Calculated properties

HISS gives an O vacancy with added NH near the interface of orthorhombic HfO2(100) on amorphous SiO2 (0.7 Å into the orthorhombic HfO2 from interface 1) (remark: one site in one model; the passivant doesn't stay bonded at the defect; includes a wider rearrangement of the stack; its depth differs with its charge; the same calculation in HSE06 missed its lab check) a transition level above valence band of orthorhombic HfO2 (+6/+4) of 2.21 eV. HSE06 predicts that interstitial H near the interface of orthorhombic HfO2(100) on amorphous Al2O3 (0.2 Å into the amorphous Al2O3 from interface 1, bonded to 1 O at charge +1, bonded to 2 Al at charge -1) (remark: one site in one model; a metastable level; the H stays a proton, with its electrons on the stack's own atoms; this method missed its lab check) has a transition level above valence band of orthorhombic HfO2 (+1/0) of 5.42 eV, a transition level below conduction band of orthorhombic HfO2 (+1/0) of 0.61 eV, a transition level above valence band of amorphous Al2O3 (+1/0) of 5.07 eV and a transition level below conduction band of amorphous Al2O3 (+1/0) of 0.36 eV.